crystal, case, method, remark, result
amorphous In-Zn oxide (In:Zn = 1:5), "O atom (neighbours Zn at 1.91 Å (which has 3 O), Zn at 1.98 Å (4 O), Zn at 2.05 Å (4 O), In at 2.27 Å (5 O); 1.65 Å from the defect) at an O vacancy (charge +2; the missing O was bonded to 4 Zn; nearest metals Zn at 1.9 Å, Zn at 2.2 Å, Zn at 2.5 Å, Zn at 2.5 Å and Zn at 3.3 Å)", LAK ΔSCF on r²SCAN geometries, "not checked against measurements; a learned potential made the glass; without the cell's charged background, about 0.2 eV higher per unit of positive charge", XPS chemical shift ΔEb of the O 1s level relative to its mean in the defect-free film 0.85 eV
Al2O3 on 4H-SiC(0001), O atom (bonded to 4 Al at 1.78 to 2.13 Å; 3.4 Å from the defect's centre; 5.1 Å into the amorphous Al2O3 from the interface at the C face (000-1) of 4H-SiC) at an O vacancy (charge +2; 5.3 Å into the amorphous Al2O3 from the interface at the C face (000-1) of 4H-SiC) in a stack, r²SCAN ΔSCF on HSE06 geometries, atoms' shifts narrowly missed their lab check; one small model of the interface; includes a wider rearrangement of the stack, XPS binding-energy shift of O 1s from the same atom's defect-free value 0.98 eV
GaN with SiO₂ films on its polar faces, O atom (bonded to 1 Si at 1.54 Å and 1 Ga at 1.85 Å with an angle of 155°; 2.6 Å from the defect's centre; 1.0 Å into the amorphous SiO2 from the interface at the Ga face (0001) of GaN) at an O vacancy (charge +2; 0.7 Å into the amorphous SiO2 from the interface at the Ga face (0001) of GaN) in a stack, PBEsol ΔSCF on HSE06 geometries, atoms' shifts narrowly missed their lab check; one small model of the interface, "XPS binding-energy shift of O 1s from the same atom's defect-free value 2.17 eV; initial-state O 1s binding energy shift relative to the same atom in the defect-free structure 2.11 eV; O 1s chemical shift due to final-state effects, relative to the same atom in the defect-free system 0.06 eV"
SiO₂ film on the Si(001) substrate in model 2, O atom (bonded to 2 Si at 1.62 Å with an angle of 124°; 3.3 Å from the defect's centre; 5.0 Å into the amorphous SiO2 from the other interface) at an O vacancy (charge 0; 5.2 Å into the amorphous SiO2 from the interface) in a stack, r²SCAN ΔSCF on HSE06 geometries, atoms' shifts narrowly missed their lab check; one small model of the interface, oxygen 1s binding energy minus its average over the interior of the amorphous SiO₂ lacking the defect 0.01 eV
amorphous oxide with a metal composition of In:Ga:Zn = 1:1:2, "O atom (neighbours Zn at 1.97 Å (which has 4 O), Zn at 1.97 Å (4 O), Ga at 2.00 Å (5 O), Zn at 2.08 Å (4 O); 2.56 Å from the defect) at an O vacancy (charge +2; the missing O was bonded to 4 Zn; nearest metals Zn at 1.9 Å, Zn at 2.2 Å, Zn at 2.4 Å, Zn at 2.7 Å and Zn at 2.9 Å)", r²SCAN ΔSCF, "not checked against measurements; a learned potential made the glass; without the cell's charged background, about 0.2 eV higher per unit of positive charge", XPS chemical shift ΔEb of the O 1s level relative to its mean in the defect-free film 0.31 eV
amorphous Ga2O3, "O atom (neighbours Ga at 1.83 Å (which has 4 O), Ga at 1.85 Å (4 O), Ga at 1.86 Å (5 O); 2.79 Å from the defect) at an O vacancy (charge +2; the missing O was bonded to 2 Ga; nearest metals Ga at 2.5 Å, Ga at 2.9 Å, Ga at 3.2 Å, Ga at 3.4 Å and Ga at 3.6 Å)", r²SCAN ΔSCF, "not checked against measurements; a learned potential made the glass; includes a lasting rearrangement of the glass; without the cell's charged background, about 0.2 eV higher per unit of positive charge", XPS chemical shift ΔEb of the O 1s level relative to its mean in the defect-free film 1.05 eV
amorphous oxide with a metal composition of In:Ga:Zn = 5:1:3, "O atom (of a hydroxyl; neighbours In at 2.25 Å (which has 3 O), In at 2.27 Å (6 O), In at 2.34 Å (6 O); H at 0.986 Å; 0.99 Å from the defect) at interstitial H (charge -1; as a hydroxyl; nearest metals In at 2.3 Å, Zn at 2.5 Å, In at 2.5 Å, In at 2.7 Å and Zn at 3.0 Å)", r²SCAN ΔSCF, "a learned potential made the glass; metals trap two of the electrons, and in HSE06 such forms are almost never as stable as charge +1; includes a lasting rearrangement of the glass; without the cell's charged background, about 0.2 eV higher per unit of positive charge", XPS chemical shift ΔEb of the O 1s level relative to its mean in the defect-free film 1.08 eV
amorphous oxide with a metal composition of In:Ga:Zn = 10:1:1, "O atom (neighbours Ga at 1.85 Å (which has 4 O), Zn at 1.99 Å (4 O), In at 2.17 Å (6 O), In at 2.43 Å (4 O); 3.06 Å from the defect) at an O vacancy holding two H (charge 0; as two H on metals; the missing O was bonded to 3 In and 1 Ga; nearest metals Ga at 1.8 Å, In at 2.3 Å, In at 2.4 Å, In at 2.5 Å and In at 3.6 Å)", r²SCAN ΔSCF, not checked against measurements; a learned potential made the glass; includes a lasting rearrangement of the glass, XPS chemical shift ΔEb of the O 1s level relative to its mean in the defect-free film 0.23 eV
hydroxyl-covered hexagonal La₂O₃(0001) bearing 10.0 OH groups per square nanometer, "surface O atom (bonded to 3 La, and to Hf of the adsorbate; 0.3 Å below the adsorbate-free surface's top heavy atom) beside the adsorbed product of the step O-H* + O-Hf(C5H5)(NMe2)2* → (O)2Hf(C5H5)(NMe2)* + HNMe2 (earlier: HfCp(NMe2)3 binds at O-H and loses NMe2 as HNMe2), surface concentration Γ = 0.83 nm⁻²", r²SCAN ΔSCF on r²SCAN+rVV10 geometries, "its lab check passed, but had no case like this; one of several forms of this termination; the surface is metastable, as it has a lower form; the substrate's O line converged slowly; the product may have lower forms; a little less sure, as it converged slowly", binding energy offset of the oxygen 1s photoemission peak from the substrate's own peak 0.98 eV; final-state (screening) contribution to the O 1s binding energy shift from the substrate line 0.23 eV
Ga-Zn-O in the amorphous phase (Ga:Zn at. ratio 2:1), "O atom (neighbours Ga at 1.97 Å (which has 4 O), Zn at 1.97 Å (4 O), Zn at 2.10 Å (4 O), Zn at 2.11 Å (4 O); 3.89 Å from the defect) at an O vacancy (charge 0; the missing O was bonded to 3 Ga; nearest metals Ga at 1.6 Å, Ga at 1.7 Å, Zn at 3.4 Å, Zn at 3.4 Å and Ga at 3.5 Å)", LAK ΔSCF on r²SCAN geometries, not checked against measurements; a learned potential made the glass; includes a lasting rearrangement of the glass, XPS chemical shift ΔEb of the O 1s level relative to its mean in the defect-free film 0.34 eV
pristine Ta(110), "O atom (bonded to 3 Ta of the surface; one of 3 alike) of reacted O3 (split into 3 × O (on Ta)), surface concentration Γ = 0.81 nm⁻²", r²SCAN ΔSCF on r²SCAN+rVV10 geometries, not checked against measurements; other products may be lower, "O 1s XPS BE shift (ref. O bonded to O in O₃ gas, adsorbate-free surface WF added) -6.33 eV; oxygen 1s binding energy shift excluding final-state relaxation (measured from O bonded to one neighbouring O in O₃ vapour, aligned to the vacuum level by adding the adsorbate-free work function) -1.88 eV; final-state part of ΔBE(O 1s) vs. O bonded to O in O₃(g) (work function Φ of the adsorbate-free surface added) -4.45 eV"
amorphous oxide with a metal composition of In:Ga:Zn = 2:1:2, "O atom (neighbours Ga at 1.86 Å (which has 4 O), Zn at 2.00 Å (4 O), In at 2.19 Å (5 O), In at 2.57 Å (4 O); 2.23 Å from the defect) at an O vacancy (charge 0; the missing O was bonded to 2 In and 1 Ga; nearest metals In at 1.5 Å, In at 2.0 Å, Ga at 2.1 Å, Ga at 3.2 Å and Zn at 3.4 Å)", r²SCAN ΔSCF, not checked against measurements; a learned potential made the glass, XPS chemical shift ΔEb of the O 1s level relative to its mean in the defect-free film -0.04 eV
Ga-Zn-O in the amorphous phase (Ga:Zn at. ratio 5:1), "O atom (neighbours Ga at 1.89 Å (which has 4 O), Ga at 1.90 Å (4 O), Ga at 2.02 Å (5 O), Ga at 2.05 Å (5 O); 3.69 Å from the defect) at an O vacancy (charge +2; the missing O was bonded to 3 Ga; nearest metals Ga at 1.8 Å, Ga at 1.9 Å, Ga at 2.6 Å, Ga at 3.2 Å and Ga at 3.3 Å)", HSE06 ΔSCF on r²SCAN geometries, "not checked against measurements; a learned potential made the glass; includes a lasting rearrangement of the glass; without the cell's charged background, about 0.2 eV higher per unit of positive charge", XPS chemical shift ΔEb of the O 1s level relative to its mean in the defect-free film 1.00 eV
amorphous HfO2 on amorphous InGaZn4O7, "O atom (bonded to 1 Ga at 1.84 Å, 1 Zn at 1.99 Å and 1 In at 2.15 Å; 2.0 Å from the defect's centre; 1.9 Å into the amorphous InGaZn4O7 from the interface) at a Zn vacancy with added H (charge -1; 1.4 Å into the amorphous InGaZn4O7 from the interface) in a stack", r²SCAN ΔSCF on HSE06 geometries, atoms' shifts narrowly missed their lab check; one small model of the interface; includes a wider rearrangement of the stack; the passivant doesn't stay bonded at the defect, oxygen 1s binding energy minus its average over the interior of the amorphous InGaZn₄O₇ lacking the defect -0.08 eV
amorphous In-Ga-Zn oxide (In:Ga:Zn = 4:2:3), "O atom (neighbours Zn at 1.90 Å (which has 4 O), Zn at 1.94 Å (5 O), In at 2.23 Å (5 O); 2.6 Å from the defect) at interstitial H (charge -1; as H on metal; nearest metals Zn at 1.6 Å, In at 2.0 Å, Zn at 2.7 Å, Zn at 2.8 Å and Zn at 3.1 Å)", LAK ΔSCF on r²SCAN geometries, "not checked against measurements; a learned potential made the glass; usually not the lowest form at this charge; includes a lasting rearrangement of the glass; without the cell's charged background, about 0.2 eV higher per unit of positive charge", XPS chemical shift ΔEb of the O 1s level relative to its mean in the defect-free film -1.15 eV
Ga-Zn-O in the amorphous phase (Ga:Zn at. ratio 1:1), "O atom (of a hydroxyl; neighbours Zn at 1.92 Å (which has 4 O), Zn at 2.11 Å (4 O), Zn at 2.21 Å (4 O); H at 0.976 Å; 0.98 Å from the defect) at interstitial H (charge +1; as a hydroxyl; nearest metals Zn at 2.4 Å, Zn at 2.4 Å, Zn at 2.4 Å, Zn at 2.7 Å and Ga at 2.7 Å)", HSE06 ΔSCF on r²SCAN geometries, "a learned potential made the glass; without the cell's charged background, about 0.2 eV higher per unit of positive charge", XPS chemical shift ΔEb of the O 1s level relative to its mean in the defect-free film 1.65 eV
orthorhombic Hf₀.₅Zr₀.₅O₂(100)/amorphous SiO₂ stack, "O atom (bonded to 1 Si at 1.64 Å, 1 Zr at 2.18 Å and 1 Hf at 2.27 Å; 2.9 Å from the defect's centre; 0.1 Å into the orthorhombic Hf0.5Zr0.5O2 from the interface) at an O vacancy with added Cl (charge -1; 0.1 Å into the amorphous SiO2 from the interface) in a stack", r²SCAN ΔSCF on HSE06 geometries, atoms' shifts narrowly missed their lab check; one small model of the interface; the alloy is an ordered stand-in; includes a wider rearrangement of the stack; atoms move off their sites, XPS binding-energy shift of O 1s from the same atom's defect-free value -2.18 eV
In-Ga-O in the amorphous phase (In:Ga at. ratio 1:2), "O atom (neighbours Ga at 1.81 Å (which has 4 O), In at 2.08 Å (5 O), In at 2.26 Å (5 O); 2.54 Å from the defect) at an O vacancy (charge 0; the missing O was bonded to 2 In and 1 Ga; nearest metals Ga at 1.5 Å, In at 1.8 Å, In at 2.3 Å, Ga at 3.4 Å and Ga at 3.4 Å)", HSE06 ΔSCF on r²SCAN geometries, not checked against measurements; a learned potential made the glass, XPS chemical shift ΔEb of the O 1s level relative to its mean in the defect-free film -0.47 eV
hydroxylated (0001) surface of wurtzite ZnO with 5.6 bridging OH groups per nm², "O atom (in C4H13N2OSn; bonded to H and Sn, and to Zn of the surface; donating an H bond to O) of the adsorbed product of the step O-Sn(NMe2)3* + H2O → O-Sn(NMe2)2(OH)* + HNMe2 (earlier: Sn(NMe2)4 binds at O-H and loses NMe2 as HNMe2), surface concentration Γ = 0.92 nm⁻²", r²SCAN ΔSCF on r²SCAN+rVV10 geometries, not checked against measurements; the slab has an unscreened polarization field; the product may have lower forms, EB(O 1s) − EB(O 1s of O bonded to 2 H in gas-phase H₂O) -5.68 eV; initial-state term of ΔEB(O 1s) relative to O attached to 2 H in H₂O gas -2.04 eV; final-state term of ΔBE(O 1s) vs. gas-phase H₂O (reference O bonded to 2 H) -3.64 eV
a-HfO₂ on monolayer WS₂, O atom (bonded to 1 O at 1.46 Å and 3 Hf at 2.09 to 2.29 Å; 1.5 Å from the defect's centre; 2.4 Å into the amorphous HfO2 from the interface) at an O dangling bond (backed by three Hf) (charge +1; 1.5 Å into the amorphous HfO2 from the interface) in a stack, HSE06 ΔSCF on HSE06+D3(BJ) geometries, atoms' shifts narrowly missed their lab check; one small model of the interface; the defect has rebonded away from its first site, oxygen 1s binding energy minus its average over the interior of the amorphous HfO₂ lacking the defect 3.06 eV
"GaN(10-10), with one NH2 on each top Ga and one H on each top N", "O atom (bonded to Mo; accepting an H bond from N; one of 2 alike) of intact adsorbed MoO2Cl2, coverage 1.01 per nm²", PBEsol ΔSCF on r²SCAN+rVV10 geometries, "not checked against measurements; less sure, as electrons probably drifted into a level that the hole pulls down", O 1s XPS chemical shift referenced to the O atom bonded to Mo in the free MoO₂Cl₂ molecule -3.63 eV
amorphous Al₂O₃ film on amorphous In₃GaZn₂O₈, O atom (bonded to 3 Al at 1.79 to 1.94 Å; 4.3 Å from the defect's centre; 4.4 Å into the amorphous Al2O3 from the other interface) at an O vacancy (charge +2; 3.3 Å into the amorphous Al2O3 from the interface) in a stack, HSE06 ΔSCF, atoms' shifts narrowly missed their lab check; one small model of the interface; includes a wider rearrangement of the stack, XPS binding-energy shift of O 1s from the same atom's defect-free value 1.53 eV
amorphous Ta₂O₅ with 4.7 OH groups/nm², "O atom (bonded to C, and to Ta of the surface) of intact adsorbed acetic acid, surface concentration Γ = 0.79 nm⁻²", r²SCAN ΔSCF on r²SCAN+rVV10 geometries, "not checked against measurements; one small patch, and a learned potential made the glass; the surface is metastable, as it has a lower form; at best metastable, as a reacted form is lower", "O 1s XPS chemical shift referenced to the O atom bonded to C in the free AcOH molecule -0.80 eV; initial-state term of ΔEB(O 1s) relative to O attached to C in AcOH gas 0.92 eV; O 1s BE shift due to final-state effects, referenced to O bound to C in AcOH vapor -1.72 eV"
hydroxylated anatase TiO₂(001) slab with 4.7 terminally bound OH per nm² of surface, "O atom (in Cl2HOTi; bonded to H and Ti, and to Ti of the surface) of the adsorbed product of the step O-TiCl3* + H2O → O-TiCl2(OH)* + HCl (earlier: TiCl4 binds at O-H and loses Cl as HCl), surface concentration Γ = 0.78 nm⁻²", HSE06 ΔSCF on r²SCAN+rVV10 geometries, "its lab check passed, but had no case like this; the real surface's full reconstruction is left out; the product may have lower forms", binding energy offset of the oxygen 1s photoemission peak from the substrate's own peak 1.70 eV